{"compound": "BiSbTe₃", "space_group": "Cm", "system": "Cm order with 48% unlike pairs", "method": "PBE+D3(BJ)", "relative energy vs. the Cm ordering with 41% heteroatomic pairs [meV atom⁻¹]": 1.211}